DFT results

| Compound | System | Functional | Remark | Result |
|---|---|---|---|---|
| wurtzite AlN with Si on 6.25% of the cation sites and compensating vacancies on 2.08% of the cation sites | (0001) film at 0% biaxial strain, one quasi-random Al44Si3N48 cell | r²SCAN+rVV10 | the same calculation in HSE06 missed its lab check | calculated band gap (counting any defect levels) 3.27 eV |
| HfO$_{2}$:Al,Gd (P21/c monoclinic), Al on 3.12% and Gd on 3.12% of cation sites, compensating vacancies on 1.56% of O sites | stress-free, one quasi-random Hf30AlGdO63 cell | HSE06 on r²SCAN+rVV10 geometries | not checked against measurements; 4f levels left out | calculated band gap (counting any defect levels) 5.59 eV |
| rock salt GaN with Ca on 8.33% of the cation sites and Ti on 8.33% of the cation sites | stress-free, one quasi-random Ga40Ca4Ti4N48 cell | r2SCAN | the same calculation in HSE06 missed its lab check | calculated band gap (counting any defect levels) 1.95 eV |
| polar orthorhombic (Pca21) ZrO2 with V on 12.5% of the cation sites and N on 6.25% of the anion sites | stress-free, one quasi-random Zr28V4O60N4 cell | r²SCAN+rVV10 | not checked against measurements; the polar phase is strongly distorted; a more distorted form of the stress-free polar phase is lower | calculated band gap (counting any defect levels) 2.46 eV |
| planar-constrained hexagonal h-Al$_{0.67}$Sc$_{0.33}$N with 2.08% of the cations replaced by Mg and 2.08% by Hf | stress-free, one quasi-random Al30Sc16HfMgN48 cell | LDA | the same calculation in HSE06 missed its lab check | calculated band gap (counting any defect levels) 1.50 eV |
| polar orthorhombic (Pca21) ZrO2 with Al on 18.8% of the cation sites and compensating vacancies on 4.69% of the O sites | stress-free, one quasi-random Zr26Al6O61 cell | HSE06 on r²SCAN+rVV10 geometries | not checked against measurements; the polar phase is strongly distorted | calculated band gap (counting any defect levels) 5.15 eV |
| gallium-doped wurtzite Al$_{0.67}$Sc$_{0.33}$N (16.7% of cation sites) | (0001) film at -3% biaxial strain, one quasi-random Al24Sc16Ga8N48 cell, lowest unconstrained path found for polarization reversal in 48 formula units | HSE06 on r²SCAN+rVV10 geometries | - | calculated band gap (at the transition state) 4.33 eV |
| antiparallel bilayer of WSi2N4 in AbBcBbA BaAcAaB stacking | sites lettered from the bottom, anions in capitals | HSE06 on r²SCAN+rVV10 geometries | not checked against measurements | calculated band gap 2.69 eV |
| wurtzite GaN with Zn on 8.33% of the cation sites and Zr on 8.33% of the cation sites | stress-free, one quasi-random Ga40Zn4Zr4N48 cell, uniform polarization reversal through the layered hexagonal structure | HSE06 on r²SCAN+rVV10 geometries | - | calculated band gap (at the transition state) 2.51 eV |
| Sc/F co-substituted polar orthorhombic ZrO$_{2}$, Sc at 12.5% of the cation sublattice and F at 6.25% of the anion sublattice | stress-free, one quasi-random Zr28Sc4O60F4 cell | HSE06 on r²SCAN+rVV10 geometries | not checked against measurements | calculated band gap (counting any defect levels) 5.57 eV |
| Ruddlesden-Popper Sr4Ti3O10 with 1 Hf for Ti in 2 formula units | stress-free, space group C2/m | DD-PBE0 on r²SCAN+rVV10 geometries | not checked against measurements | calculated band gap 3.60 eV |
| Fe-doped antipolar orthorhombic Pbca ZrO$_{2}$ with 18.8% Fe on the cation sites and 4.69% charge-compensating O vacancies on the O sites | stress-free, one quasi-random Zr26Fe6O61 cell | HSE06 on r²SCAN+rVV10 geometries | not checked against measurements | calculated band gap (counting any defect levels) 3.39 eV |
| (100)-oriented TiO$_{2}$/GeO$_{2}$ superlattice in the rutile structure | 2 and 2 cation planes in turn, stress-free, space group Pmn21 | PBEsol | not checked against measurements | calculated band gap 1.64 eV |
| tetragonal ZrO$_{2}$:Ge (P42/nmc, Ge at 6.25% of cations) | clamped to the polar phase's (001) plane at -2% biaxial strain, in its own lowest orientation, one quasi-random Zr30Ge2O64 cell | HSE06 on r²SCAN+rVV10 geometries | not checked against measurements | calculated band gap (counting any defect levels) 5.84 eV |
| ZnO in the wurtzite structure | (0001) film at -2% biaxial strain | G0W0@r²SCAN on r²SCAN+rVV10 geometries | the same calculation in HSE06 missed its lab check; an electronic state is unsure | calculated band gap 3.07 eV |
| Al-doped rutile TiO$_{2}$ with 2 Al replacing Ti and 1 O vacancy per 8 formula units | lowest arrangement found, (110) film at -1% biaxial strain, space group Cm | DD-PBE0 on r²SCAN+rVV10 geometries | not checked against measurements | calculated band gap 3.81 eV |